Computed values

Crystal  Symmetry  Theory  Result
TiNi5  C2/m  MEAM (force field)  compression modulus 163 GPa
Ag2ZnCl4  Ama2, #40  DFT-HSE06  calculated band gap 3.33 eV